Computed values

1. Ca3Co3Fe2O12 (Ia-3d): r2SCAN+U volume 11.7 Å³ per atom
2. TiBeB (Pnma, no. 62): PBE net magnetic moment 0.00 μB per atom
3. Li2PRbS4 (I-42m): HSEsol formation energy -1.08 eV per atom
4. Bi2Al2Cr2O9 (P2): r2SCAN volume 12.2 Å³ per atom